Simulation summary

| crystal | space group | system | functional | result |
|---|---|---|---|---|
| cubic TcRbF6 | Fm-3m | +1% biaxial strain in the (110) plane | DFT (r2SCAN) | ΔE vs. the undeformed cell 0.309 meV atom⁻¹; half-trace of the in-plane stress tensor (compression negative) 0.176 GPa |
| tetragonal InFrO2 | I-42d | +1% uniaxial strain along [100] | SCAN+rVV10 | ΔE vs. the undeformed cell 0.440 meV atom⁻¹; axial stress under uniaxial loading (tensile positive) 0.767 GPa |